DFT results

Q: What does B3LYP-D4/C-PCM with no outer waters give for [WO(C₄H₄O₆)(OH)₂(H₂O)] in water (distorted octahedral, singlet, ligand bound by 1 alcohol O and 1 carboxyl O, protonated at alcohol O and carboxyl O; ligand, in any protonation state: L-tartrate)?
A: The bond length from W to the ligand's alcohol O is 1.935 Å, the W–O_carboxyl bond distance is 2.061 Å, the W–O(oxo) bond distance is 1.713 Å, the shortest bond distance r(W–OH) is 1.889 Å, the maximum W–O bond length to a hydroxide ligand is 1.899 Å and the bond length R(W–OH₂) is 2.360 Å.

Task: estimate the GGA-PBEsol result for polar orthorhombic (Pca21) HfO2 with In on 3.12% of the cation sites and Nb on 3.12% of the cation sites (stress-free, one quasi-random Hf30InNbO64 cell) (remark: not checked against measurements).
Answer: bulk modulus K (VRH) 216 GPa and Hill-averaged shear modulus 111 GPa

Task: estimate the HSE06 on r²SCAN+rVV10 geometries result for rutile TiO2 with 2 Ga for Ti and 1 O vacancy in 8 formula units (lowest arrangement found, (110) film at -2% biaxial strain, space group Cm) (remark: not checked against measurements; for one orientation of the dopants).
Answer: calculated VBM–CBM gap 3.79 eV

Q: What does r²SCAN ΔSCF on r²SCAN+rVV10 geometries give for a C atom (in C3H7Cl2Si; bonded to 2 H and 2 C) of reacted Si(nPr)Cl3 (split into C3H7Cl2Si (on Ru) and Cl (on Ru)) on clean Ru(0001) surface (coverage 0.99 per nm²) (remark: its lab check passed, but had no case like this; other products may be lower)?
A: The C 1s BE (vs. E_F, one-point calibration to experiment) is 284.51 eV.